Computed values

## LaYSb (#129)
HSE06 results
compression modulus: 61 GPa

## Ba₂TiSnO₆ (#123)
GAM results
compression modulus: 140 GPa

## YNiF₅ (#15)
PBEsol results
remark: not the ground state
compression modulus: 100 GPa

## IrAuSn₄ (#123)
PET-OMat-S (machine-learned potential) results
compression modulus: 78 GPa